With HSE, we obtain for a (110)-oriented film of Sr$_2$Ni$_3$ (~9 Å thick, outermost Sr replaced by La) a density of electronic states g(E) within roughly 0.2 eV on either side of the Fermi level of 0.370 states/eV per atom.
Calculations on the (001) surface of FePt2 (space group I41/amd) (17.2 Å film) with r²SCAN yield a density of electronic states g(E) within roughly 0.2 eV on either side of the Fermi level of 0.704 states/eV per atom, a spin polarisation near the Fermi level of -38.49 % and a maximum atom-resolved spin moment of 3.603 Bohr magnetons.
Calculations on a (100)-oriented film of Ta$_2$WTiC$_4$ (~9 Å thick, outermost Ti replaced by V) with HSE yield a density of electronic states g(E) within roughly 0.2 eV on either side of the Fermi level of 0.280 states/eV per atom.
With GGA-PBEsol, we obtain for a (100) film of Y4ScSb5 (about 14 Å thick ({310} on the underlying cubic axes), with La for the outermost Y) a density of electronic states g(E) within roughly 0.2 eV on either side of the Fermi level of 0.160 states/eV per atom.